Calculated properties

According to r²SCAN+rVV10, N2O on mono-Cl-terminated Si(100)-(2×1), both dimer atoms carrying one Cl each (coverage 0.85 × 10¹⁴ cm⁻², molecular state) (remark: at best metastable, as a reacted form is lower in r2SCAN+rVV10) has a deformation energy of the substrate of 0.00 eV, an adsorbate strain energy (distortion/interaction analysis) of 0.00 eV, an interaction term of the adsorption energy, with adsorbate and surface in their deformed geometries of -0.15 eV, a non-local van der Waals contribution to the adsorption energy of -0.09 eV, a change in zero-point vibrational energy on adsorption of 0.01 eV and an ω_max of the adsorbate (harmonic) of 2338 cm^-1. At the r2SCAN level, an O atom (bonded to 2 In, 1 Ga and 1 Zn; 2.55 Å from the defect) at interstitial H (charge -1; as H on metal; nearest metals Ga at 1.6 Å, Zn at 2.0 Å, Ga at 2.6 Å, Zn at 3.1 Å and In at 3.2 Å) in underdense amorphous InGaZnO4 of density 5.53 g/cm³ (remark: such values missed their lab check; a learned potential made the glass; usually not the lowest form at this charge) shows a ¹⁷O quadrupolar coupling constant C_Q of -2.04 MHz and a quadrupolar asymmetry of 0.69. At the HSE06 on r²SCAN geometries level, an O atom (bonded to 2 In and 1 Ga; 2.29 Å from the defect) at interstitial H (charge -1; as a hydroxyl; nearest metals In at 2.6 Å, In at 2.7 Å, In at 2.7 Å, Zn at 2.8 Å and Ga at 2.9 Å) in amorphous 5:1:6 indium-gallium-zinc oxide (remark: such values missed their lab check; a learned potential made the glass; metals trap two of the electrons, and in HSE06 such forms are almost never as stable as charge +1; includes a lasting rearrangement of the glass; the sign means little, as η is near 1) shows a ¹⁷O quadrupolar coupling constant C_Q of 5.21 MHz. According to PBE0-D3(BJ)//ωB97X-D3(BJ), the formation of WHCl(CO)5 from W(CO)5 and HCl by gas-phase oxidative addition (remark: the same calculation in ωB97M-V missed its lab check on transition metals' reaction enthalpies) has a reaction enthalpy ΔHr (298 K) of -94.0 kJ/mol. According to scalar-relativistic Hartree-Fock, a single gas-phase pair of neutral Ti and W atoms (pair energy minus the sum of the isolated-atom energies, lowest state found) (remark: not checked against measurements; lacks spin-orbit coupling, which matters here) has an interaction energy at a separation of 1.6 Å of 9.662 eV, an interaction energy at a separation of 1.8 Å of 5.359 eV and an interaction energy at a separation of 2 Å of 3.328 eV. At the rev-vdW-DF2//r²SCAN+rVV10 level, the reaction [C4H10N]* + Hf(NMe2)4 → NMe2* + [C4H10N]Hf(NMe2)3 (Hf(NMe2)4 = tetrakis(dimethylamido)hafnium) at a full inhibitor layer of butylamine (bound by BuNH2 → C4H10N* + ½ H2; 6.1 per nm²), less one molecule per cell, on clean Cu(111) (1.48 nm² supercell) (remark: not checked against measurements; a higher saddle may lie on the way; an inhibitor lifts off the surface, over an unknown barrier; includes a rearrangement of the surface; the top may be a constrained point on the way into the layer) shows an energy of the transition state with respect to the separated reactants of 1.23 eV. According to dielectric-dependent range-separated hybrid r²SCAN, Mo-substitutional In in freestanding ML 2H-MoTe2 (remark: such values missed their lab check) has a double acceptor level (-2/-1) above Ev of 1.67 eV, a double acceptor level (-2/-1) below Ec of 0.23 eV and an absolute (-1/-2) transition level (vacuum level = 0) of -3.73 eV. At the transition-state theory on rev-vdW-DF2//r²SCAN+rVV10 level, MoO2Cl2 adsorbed on a full inhibitor layer of (3-aminopropyl)triethoxysilane (bound by APTES + H* → SiC7H18NO2* + C2H6O; 1.4 per nm²), less one molecule per cell, on a-SiO2 (4.1 OH/nm²) (1.45 nm² supercell) (remark: not checked against measurements; one patch of a glass that a learned potential made; the slab has a lower form; with estimated vibrations) shows a kB T² d ln k_des/dT for molecular desorption at 400 °C of 0.87 eV, a log10 k_des (k_des in s⁻¹) for desorption of the intact molecule at 250 °C of 9.6, a log10 k_des (k_des in s⁻¹) for desorption of the intact molecule at 400 °C of 11.5 and a log10 k_des (k_des in s⁻¹) for desorption of the intact molecule at 550 °C of 12.6. According to r2SCAN, a Ga atom (bonded to 5 O; 3.92 Å from the defect) at interstitial H (charge -1; as H on metal; nearest metals Ga at 1.6 Å, Ga at 2.0 Å, Ga at 2.4 Å, In at 3.1 Å and Ga at 3.2 Å) in amorphous InGaO_x (In/Ga = 1/5) (remark: such values missed their lab check; a learned potential made the glass; usually not the lowest form at this charge) has a ⁷¹Ga C_Q of -23.9 MHz and a quadrupolar asymmetry of 0.12. According to rev-vdW-DF2, the Si-terminated C49-TiSi2(021) slab (cell edges a < c < b) with adsorbed CHCC has a net atoms-in-molecules (AIM) charge of the adsorbate of -1.93 e, a Δφ on adsorption at 1.36 nm² per adsorbate of -0.21 eV and an ω_max of the adsorbate (harmonic) of 3040 cm^-1. At the r²SCAN ΔSCF level, the complex formed by Al replacing Zr and H in an interstitial position (Al(Zr)–H(i)) in HZO (HfZrO4) in Pc (polar orthorhombic phase, Hf and Zr in alternate (001) planes, charge -2, atom: O with 1 Al at 2.00 Å, 2 Hf at 2.10 to 2.24 Å and 1 Zr at 2.39 Å, 2.0 Å from the defect) (remark: such values missed their lab check) shows an O 1s binding energy shift with respect to the corresponding site in the pristine bulk of -0.54 eV, an O 1s core-level binding energy shift relative to the average over O sites in the perfect crystal of -0.32 eV, an O 1s initial-state CLS vs. the equivalent site in defect-free bulk of -0.61 eV and a final-state term of the O 1s CLS (referenced to the equivalent site in the defect-free bulk) of 0.07 eV. At the LAK on r²SCAN geometries level, an In atom (bonded to 5 O; to 6 O without the defect; 2.99 Å from the defect) at interstitial H (charge -1; as a hydroxyl; nearest metals In at 2.6 Å, In at 2.7 Å, In at 2.8 Å, In at 2.9 Å and In at 3.0 Å) in glassy In2O3 (remark: such values missed their lab check, which had only other elements; a learned potential made the glass; metals trap two of the electrons, and in HSE06 such forms are almost never as stable as charge +1; includes a lasting rearrangement of the glass) shows a ¹¹⁵In NQCC (C_Q) of 183 MHz.